We ran DFT-r2SCAN on the Ca2VN3 (001) surface (C2/c, no. 15) (top layer N, then Ca, from the bulk band edges) and found that its electron affinity is 2.7 eV. We ran r²SCAN+U on the In2V2O7 (110) surface (Cm, no. 8) (top layer O, then V, from the bulk band edges) and found that its ionization potential is 5.1 eV. We ran r²SCAN+rVV10 with HSE06 band edges on a substitutional Zn impurity at the In site (ZnIn) in AgMg2InSe4 (I-42m, no. 121) and found that its transition level above valence band (0/-1) is 0.26 eV and its transition level below conduction band (0/-1) is 1.95 eV. When the BaSm2PtO5 (001) surface (P4/mbm, no. 127) (top layer a half-occupied layer of O, then Sm2O, from the bulk band edges) is calculated with DFT-r2SCAN (remark: 4f levels left out), the electron affinity is 2.6 eV. We ran r²SCAN+rVV10 on the ZrI3 (11-20) surface (P63/mcm, no. 193) (top layer I (out of 3 I), then 2 I (out of 3 I) and 2 Zr) and found that its work function is 3.9 eV. When a vacancy–H defect pair (V_{Al}–H_{i}) in rhombohedral LaAlO3 is calculated with DFT-HSE06 (remark: the host may rearrange around v_Al–H_i(+2); the host may rearrange around v_Al(+1)), the binding energy (positive if they attract) (v_Al(+1) + H_i(+1) → v_Al–H_i(+2)) is 1.79 eV. When a S vacancy (VS) in AgMg2GaS4 (I-42m, no. 121) is calculated with r²SCAN with HSE06 band edges, the emission width at 300 K (hole capture at charge -1) is 0.38 eV. When the (001) surface of Mg5In3 (Fmmm) (ending in half a plane of MgIn over 2 Mg) is calculated with DFT-r2SCAN, the surface energy is 0.6 J/m². We ran r²SCAN+rVV10 on ThPo2 (P-3m1) and found that its energy above hull is 53 meV/atom, its cohesive energy is 4.77 eV/atom, its density is 8.55 g/cm³ and its formation energy with spin-orbit coupling is -0.926 eV/atom. We ran r²SCAN+rVV10 with HSE06 band edges on a substitutional Sb impurity at the Sn site (SbSn) in Pt2SnS6 (C2/m, no. 12) and found that its unpaired electrons (charge +1) is 0.00, its unpaired electrons (charge 0) is 1 and its unpaired electrons (charge -1) is 0.00. We ran DFT-HSE06 on the (100) surface of Mg2Sn2As3P (C2) (ending in half a plane of As over MgSn, from the bulk band edges) and found that its ionization potential is 5.6 eV. When the red HgI2 (114) surface (top layer a half-occupied layer of I, then a half-occupied layer of Hg, a half-occupied layer of I and I, from the bulk band edges) is calculated with r²SCAN+rVV10, the electron affinity is 4.9 eV. When the Ga4SbAs3 (210) surface (P-43m, no. 215) (top layer a half-occupied layer of Ga, then Ga and 2 As) is calculated with r²SCAN+rVV10, the work function is 4.2 eV. We ran r²SCAN with HSE06 band edges on Sr on the Bi site (SrBi) in Sr2Bi2O2Se3 (C2/m, no. 12) (defect formation energy minimized over growth conditions) and found that its formation energy with Fermi level at valence band top (charge 0) is 0.94 eV and its formation energy with Fermi level at valence band top (charge -1) is 0.94 eV. We ran r²SCAN+rVV10 with HSE06 band edges on erbium on the silver site in AgInSeS (Cc) (at the chemical potential limit most favorable to the defect) (remark: further charges may be stable) and found that its formation energy with Fermi level in mid gap is 1.77 eV. We ran DD-RSH-CAM on Ta in an interstitial position (Ta_{i}) in rutile (TiO2) and found that its transition level above valence band (+5/+4) is 3.29 eV and its transition level below conduction band (+5/+4) is 0.78 eV. When Ga_{i} diffusion in La2NiGa10 (I4/mmm, no. 139) (path: the easiest that leads in all three directions) is calculated with r²SCAN on a learned potential's paths, the migration barrier in all three directions is 2.26 eV. When an Y–Zr defect pair (YHf–ZrHf) in polar orthorhombic HfO2 (Pca21, no. 29) is calculated with PBE0, the binding energy (positive if they attract) (Y_Hf(0) + Zr_Hf(0) → Y_Hf–Zr_Hf(0)) is 0.00 eV and the binding energy (positive if they attract) (Y_Hf(-1) + Zr_Hf(0) → Y_Hf–Zr_Hf(-1)) is 0.01 eV. When a Si vacancy (VSi) in La3AgSiS7 (P63, no. 173) is calculated with r²SCAN with HSE06 band edges (remark: further charges may be stable), the transition level above valence band (+2/+1) is 1.17 eV, the transition level below conduction band (+2/+1) is 1.63 eV, the transition level above valence band (+1/0) is 1.18 eV, the transition level below conduction band (+1/0) is 1.62 eV, the transition level above valence band (0/-2) is 1.47 eV and the transition level below conduction band (0/-2) is 1.33 eV. When a neutral V vacancy in VRh (Cmmm) (V-rich) is calculated with DFT-r2SCAN, the unrelaxed formation energy is 2.51 eV and the change of net moment is 2.9 μB. When a Te vacancy (VTe) in SnGeTe2 (R3m, no. 160) (3a site at x = 0, y = 0, z = 0.78, growth conditions giving the lowest defect formation energy) is calculated with r²SCAN+rVV10 with HSE06 band edges (remark: further charges may be stable), the formation energy with Fermi level at valence band top (charge +2) is 2.04 eV, the formation energy with Fermi level at valence band top (charge +1) is 1.84 eV and the formation energy with Fermi level at valence band top (charge 0) is 1.89 eV. We ran r²SCAN with HSE06 band edges on La on Sr's site in Sr4RhTaO8 (Cmmm) (site 4i at 0 0.35 0) and found that its unpaired electrons (charge +1) is 0.00, its unpaired electrons (charge 0) is 1 and its unpaired electrons (charge -1) is 0.00. When an O vacancy (VO) in Ba4SrSn5O15 (R-3m, no. 166) (9e site (0.5, 0, 0)) is calculated with r²SCAN with HSE06 band edges (remark: further charges may be stable; The perfect crystal gains by a distortion that a defect or a carrier set off in another calculation, so it is probably unstable at 0 K, and these numbers are for the undistorted form), the transition level above valence band (+2/+1) is 2.48 eV, the transition level below conduction band (+2/+1) is 0.14 eV, the transition level above valence band (+1/0) is 2.59 eV and the transition level below conduction band (+1/0) is 0.03 eV. When Si on B's site in CaB4O7 (Pmn21) (site 4b at 0.12 0.67 0.49) is calculated with DD-RSH-CAM, the transition level above valence band (+1/-1) is 7.47 eV, the transition level below conduction band (+1/-1) is 3.56 eV, the transition level above valence band (-1/-3) is 8.82 eV and the transition level below conduction band (-1/-3) is 2.22 eV. When a substitutional O impurity at the N site (ON) in GaAl3N4 (Pmn21, no. 31) (4b site (0.24, 0.66, 0.38), under growth conditions most favorable to the defect) is calculated with r²SCAN with HSE06 band edges, the formation energy with Fermi level at valence band top (charge +1) is -2.08 eV and the formation energy with Fermi level at valence band top (charge -1) is 6.71 eV. When a Mg–Zn defect pair (MgIn–ZnIn) in bixbyite In2O3 (Ia-3, no. 206) is calculated with DFT-HSE06 (remark: the host may rearrange around Mg_In–Zn_In(+1); shallow levels aren't counted), the highest stable charge is 1 e. When a substitutional F impurity at the O site (FO) in Ba(OH)Br (Pnma, no. 62) (defect formation energy minimized over growth conditions) is calculated with r²SCAN with HSE06 band edges, the formation energy with Fermi level in mid gap is 2.04 eV. When a substitutional La impurity at the Mg site (LaMg) in MgZn7Se8 (F-43m, no. 216) is calculated with DFT-HSE06, the transition level above valence band (+1/0) is 2.47 eV and the transition level below conduction band (+1/0) is 0.02 eV. We ran r²SCAN+rVV10 with HSE06 band edges on Te on the Cd site (TeCd) in MgCdTe2 (R3m, no. 160) (defect formation energy minimized over growth conditions) (remark: further charges may be stable) and found that its formation energy with Fermi level at valence band top (charge +2) is 0.84 eV, its formation energy with Fermi level at valence band top (charge +1) is 1.09 eV, its formation energy with Fermi level at valence band top (charge 0) is 1.73 eV, its formation energy with Fermi level at valence band top (charge -1) is 3.30 eV and its formation energy with Fermi level at valence band top (charge -2) is 4.79 eV. We ran DFT-r2SCAN on a substitutionally disordered alloy of Nb0.75W0.25 (Im-3m, no. 229) and found that its mean nearest neighbour distances (W–W) is 2.77 Å, its mean nearest neighbour distances (W–Nb) is 2.81 Å and its mean nearest neighbour distances (Nb–Nb) is 2.84 Å. We ran DFT-r2SCAN on the Heusler Ni2NbGa (100) surface (Fm-3m, no. 225) (top layer 2 Ni, then NbGa) and found that its work function is 4.8 eV. When the (110) surface of Cu2BeSnSe4 (I-4) (ending in Se over CuBe, from the bulk band edges) is calculated with DFT-HSE06, the electron affinity is 5.0 eV.